Simulation summary

Crystal	Symmetry	Functional	Remark	Result
orthorhombic KDyMnSe3	Cmcm	r²SCAN+rVV10	-	total mag. moment w/o 4f contribution 0.00 μB per formula unit
hexagonal Tm8CoIn3	P63mc	r2SCAN	-	total mag. moment w/o 4f contribution 0.00 μB per formula unit
triclinic TbCoSn2	P-1	r2SCAN	-	total mag. moment w/o 4f contribution 0.00 μB per formula unit
tetragonal Pr6Fe13Ge	I4/mcm	r2SCAN	-	total mag. moment w/o 4f contribution 0.00 μB per formula unit
tetragonal PrMn4Al8	I4/mmm	r2SCAN	-	total mag. moment w/o 4f contribution 0.00 μB per formula unit
rhombohedral Pm6IrO12	R-3	r2SCAN	-	total mag. moment w/o 4f contribution 0.00 μB per formula unit
tetragonal DyNi9In2	P4/mbm	r2SCAN	-	total mag. moment w/o 4f contribution 0.00 μB per formula unit
orthorhombic SrDy2CuO5	Pnma	r²SCAN+U	-	total mag. moment w/o 4f contribution 0.00 μB per formula unit
hexagonal Dy6FeTe2	P-62m	r²SCAN+rVV10	-	total mag. moment w/o 4f contribution 0.88 μB per formula unit; magnetization μ₀M without 4f moments 0.043 T; Fermi-level spin polarization in percent (4f moments excluded) -6
triclinic Tb2Co(SO4)2(TeO3)2	P-1	r²SCAN+U	-	total mag. moment w/o 4f contribution 3 μB per formula unit; magnetization μ₀M without 4f moments 0.12 T
orthorhombic Sr2TbCu2GaO7	Ima2	r2SCAN	-	total mag. moment w/o 4f contribution 0.00 μB per formula unit
hexagonal Ho6CoBi2	P-62m	r²SCAN+rVV10	-	total mag. moment w/o 4f contribution 3.19 μB per formula unit; magnetization μ₀M without 4f moments 0.15 T; Fermi-level spin polarization in percent (4f moments excluded) 25
orthorhombic Tm3Pt	Pnma	r2SCAN	-	total mag. moment w/o 4f contribution 0.40 μB per formula unit; magnetization μ₀M without 4f moments 0.044 T; Fermi-level spin polarization in percent (4f moments excluded) 16
Cs2Pr2PaS6	C2/m	r²SCAN+rVV10	-	total mag. moment w/o 4f contribution 1 μB per formula unit; magnetization μ₀M without 4f moments 0.032 T
Na2HoPuTe4	P2/m	r²SCAN+rVV10	-	total mag. moment w/o 4f contribution 0.00 μB per formula unit
tetragonal TbCmV2O8	I-4m2	r2SCAN	-	total mag. moment w/o 4f contribution 7 μB per formula unit; magnetization μ₀M without 4f moments 0.49 T
rhombohedral TbFe3(BO3)4	R32	r²SCAN+U	-	total mag. moment w/o 4f contribution 0.00 μB per formula unit
ErCrO4	I4122	r²SCAN+U	-	total mag. moment w/o 4f contribution 1 μB per formula unit; magnetization μ₀M without 4f moments 0.15 T
rhombohedral K4Sm3NpS8	R-3m	r²SCAN+rVV10	-	total mag. moment w/o 4f contribution 4 μB per formula unit; magnetization μ₀M without 4f moments 0.11 T
trigonal CsDyMnCl6	P312	r²SCAN+U+rVV10	-	total mag. moment w/o 4f contribution 5 μB per formula unit; magnetization μ₀M without 4f moments 0.19 T
filled skutterudite PrFe4As12	-	r2SCAN	-	total mag. moment w/o 4f contribution 0.95 μB per formula unit; magnetization μ₀M without 4f moments 0.039 T; Fermi-level spin polarization in percent (4f moments excluded) -96
rhombohedral Dy6SbO12	R-3	r2SCAN	4f levels left out	total mag. moment w/o 4f contribution 1 μB per formula unit; magnetization μ₀M without 4f moments 0.045 T; Fermi-level spin polarization in percent (4f moments excluded) -100
orthorhombic Sm3RuO7	Amm2	r2SCAN	-	total mag. moment w/o 4f contribution 0.00 μB per formula unit
hexagonal Nd3MnAlS7	P63	r2SCAN	-	total mag. moment w/o 4f contribution 0.00 μB per formula unit